{"formula": "(111)-oriented germanium in which every top surface atom carries one H atom", "case": "etch step (*Ge)SiCl3 → *GeCl + SiCl2(g) (SiCl2 leaving), 1.25 nm² cell", "xc": "r2SCAN+rVV10", "remark": "the saddle covers only part of the step", "Ge-Cl distance at the transition state (a bond that the reaction forms) [Å]": 2.45, "scissile Si–Cl bond length in the transition structure [Å]": 2.34, "scissile Si–Ge bond length in the transition structure [Å]": 2.90}